## amorphous InGaZnO4, Ga atom (neighbours O at 1.86, 1.91, 1.93, 1.95 and 2.17 Å; nearest metal Ga at 2.76 Å), pristine, quenched model 8
LAK ΔSCF on r2SCAN geometries results
remark: not checked against measurements; a learned potential made the glass
Ga 2p binding energy relative to the average for gallium in the defect-free film: 0.30 eV